{"compound": "InGaZnO4", "space_group": "P2/m, monoclinic", "system": "H–W defect pair (H_i–W_In), with its cations ordered, on the In site with 6 O neighbours at a mean 2.19 Å, net spin 1 μB at charge +3 and 2 μB at charge +2", "method": "HISS", "remark": "the pair isn't bound at some charges; such values missed their lab check", "relaxation energy in charge state +3, from the equilibrium geometry of charge state +2 [eV]": 1.01, "Huang–Rhys factor S for relaxation in charge state +3 from the geometry of charge state +2": 22, "effective phonon frequency ħΩ for charge state +3 in the +3/+2 configuration coordinate diagram [meV]": 42, "relaxation energy in charge state +2, from the equilibrium geometry of charge state +3 [eV]": 1.01, "Huang–Rhys factor S for relaxation in charge state +2 from the geometry of charge state +3": 23, "effective phonon frequency ħΩ for charge state +2 in the +3/+2 configuration coordinate diagram [meV]": 40}
{"compound": "wurtzite GaN", "system": "interstitial Rh, net spin 2 μB at charge +1 and 1 μB at charge 0", "method": "r²SCAN", "remark": "such values missed their lab check", "relaxation energy in charge state +1, from the equilibrium geometry of charge state 0 [eV]": 0.68}
{"compound": "m-ZrO2", "system": "Te on the O site, on the O site with 4 Zr neighbours at a mean 2.21 Å, net spin 1 μB at charge +5 and 0 μB at charge +4, in a metastable form at charge +4", "method": "DD-r2SCAN", "remark": "it has rearranged away from the named sites; one charge is never the lowest (negative U); an unsure charge correction; such values missed their lab check", "relaxation energy in charge state +5, from the equilibrium geometry of charge state +4 [eV]": 0.91, "Huang–Rhys factor S for relaxation in charge state +5 from the geometry of charge state +4": 28, "effective phonon frequency ħΩ for charge state +5 in the +5/+4 configuration coordinate diagram [meV]": 26, "relaxation energy in charge state +4, from the equilibrium geometry of charge state +5 [eV]": 0.94, "Huang–Rhys factor S for relaxation in charge state +4 from the geometry of charge state +5": 29, "effective phonon frequency ħΩ for charge state +4 in the +5/+4 configuration coordinate diagram [meV]": 26}
{"compound": "baddeleyite-type HfO2", "system": "interstitial C, net spin 0 μB at charge +4 and 1 μB at charge +3, in a metastable form at charge +3", "method": "HSE06", "remark": "one charge is never the lowest (negative U); such values missed their lab check", "relaxation energy in charge state +4, from the equilibrium geometry of charge state +3 [eV]": 1.25, "Huang–Rhys factor S for relaxation in charge state +4 from the geometry of charge state +3": 38, "effective phonon frequency ħΩ for charge state +4 in the +4/+3 configuration coordinate diagram [meV]": 28, "effective phonon frequency ħΩ for charge state +3 in the +4/+3 configuration coordinate diagram [meV]": 27}
{"compound": "4H-SiC", "system": "H–C defect pair (H_i–C_Si), on the quasi-cubic site of Si, net spin 1 μB at charge 0 and 0 μB at charge -1", "method": "r²SCAN", "remark": "such values missed their lab check", "relaxation energy in charge state 0, from the equilibrium geometry of charge state -1 [eV]": 0.75, "Huang–Rhys factor S for relaxation in charge state 0 from the geometry of charge state -1": 4.7, "effective phonon frequency ħΩ for charge state 0 in the 0/-1 configuration coordinate diagram [meV]": 164, "relaxation energy in charge state -1, from the equilibrium geometry of charge state 0 [eV]": 0.43, "Huang–Rhys factor S for relaxation in charge state -1 from the geometry of charge state 0": 2.9, "effective phonon frequency ħΩ for charge state -1 in the 0/-1 configuration coordinate diagram [meV]": 160}
{"compound": "β-Si3N4", "system": "vacancy–Mg defect pair (V_N–Mg_Si), on the N site with 3 Si neighbours at a mean 1.74 Å, net spin 1 μB at charge -2 and 0 μB at charge -3", "method": "DD-r2SCAN", "remark": "the pair isn't bound at some charges; such values missed their lab check", "relaxation energy in charge state -2, from the equilibrium geometry of charge state -3 [eV]": 0.85, "Huang–Rhys factor S for relaxation in charge state -2 from the geometry of charge state -3": 14, "effective phonon frequency ħΩ for charge state -2 in the -2/-3 configuration coordinate diagram [meV]": 52, "relaxation energy in charge state -3, from the equilibrium geometry of charge state -2 [eV]": 0.85, "Huang–Rhys factor S for relaxation in charge state -3 from the geometry of charge state -2": 14, "effective phonon frequency ħΩ for charge state -3 in the -2/-3 configuration coordinate diagram [meV]": 53}
{"compound": "beta-Ga2O3", "system": "As on the O site, on the O site with 3 Ga neighbours at a mean 1.91 Å, net spin 0 μB at charge +3 and 1 μB at charge +2, in a metastable form at charge +3", "method": "r²SCAN", "remark": "it has rearranged away from the named sites; one charge is never the lowest (negative U); from an extrapolated curve; such values missed their lab check", "relaxation energy in charge state +2, from the equilibrium geometry of charge state +3 [eV]": 1.76, "Huang–Rhys factor S for relaxation in charge state +2 from the geometry of charge state +3": 58}
{"compound": "alpha-Al2O3", "space_group": "R-3c", "system": "interstitial C, net spin 0 μB at charge +2 and 1 μB at charge +1, in a metastable form at charge +2", "method": "HSE06", "remark": "the same atoms are lower as another defect; one charge is never the lowest (negative U); from an extrapolated curve; such values missed their lab check", "relaxation energy in charge state +1, from the equilibrium geometry of charge state +2 [eV]": 5.03, "Huang–Rhys factor S for relaxation in charge state +1 from the geometry of charge state +2": 85}
{"compound": "diamond-cubic Ge", "space_group": "Fd-3m", "system": "C on Ge's site next to interstitial H, net spin 1 μB at charge 0 and 0 μB at charge -1, in a metastable form at charge -1", "method": "HSE06", "remark": "such values missed their lab check", "relaxation energy in charge state 0, from the equilibrium geometry of charge state -1 [eV]": 0.28, "Huang–Rhys factor S for relaxation in charge state 0 from the geometry of charge state -1": 22, "effective phonon frequency ħΩ for charge state 0 in the 0/-1 configuration coordinate diagram [meV]": 13, "relaxation energy in charge state -1, from the equilibrium geometry of charge state 0 [eV]": 0.21, "Huang–Rhys factor S for relaxation in charge state -1 from the geometry of charge state 0": 16, "effective phonon frequency ħΩ for charge state -1 in the 0/-1 configuration coordinate diagram [meV]": 13}
{"compound": "diamond cubic Si", "space_group": "Fd-3m", "system": "Te on Si's site, net spin 1 μB at charge +1 and 0 μB at charge 0", "method": "HISS", "remark": "such values missed their lab check", "relaxation energy in charge state +1, from the equilibrium geometry of charge state 0 [eV]": 0.01, "Huang–Rhys factor S for relaxation in charge state +1 from the geometry of charge state 0": 0.38, "effective phonon frequency ħΩ for charge state +1 in the +1/0 configuration coordinate diagram [meV]": 38, "relaxation energy in charge state 0, from the equilibrium geometry of charge state +1 [eV]": 0.01, "Huang–Rhys factor S for relaxation in charge state 0 from the geometry of charge state +1": 0.37, "effective phonon frequency ħΩ for charge state 0 in the +1/0 configuration coordinate diagram [meV]": 36}
{"compound": "α-quartz SiO2", "system": "O self-interstitial, net spin 1 μB at charge -1 and 0 μB at charge -2, in a metastable form at charge -1", "method": "DD-r2SCAN", "remark": "such values missed their lab check", "relaxation energy in charge state -1, from the equilibrium geometry of charge state -2 [eV]": 2.07, "Huang–Rhys factor S for relaxation in charge state -1 from the geometry of charge state -2": 54, "effective phonon frequency ħΩ for charge state -1 in the -1/-2 configuration coordinate diagram [meV]": 34, "relaxation energy in charge state -2, from the equilibrium geometry of charge state -1 [eV]": 2.34, "Huang–Rhys factor S for relaxation in charge state -2 from the geometry of charge state -1": 59, "effective phonon frequency ħΩ for charge state -2 in the -1/-2 configuration coordinate diagram [meV]": 36}
{"compound": "hexagonal La2O3", "space_group": "P-3m1", "system": "Mn on La's site, net spin 4 μB at charge 0 and 5 μB at charge -1", "method": "r²SCAN", "remark": "from an extrapolated curve; such values missed their lab check", "relaxation energy in charge state -1, from the equilibrium geometry of charge state 0 [eV]": 2.20}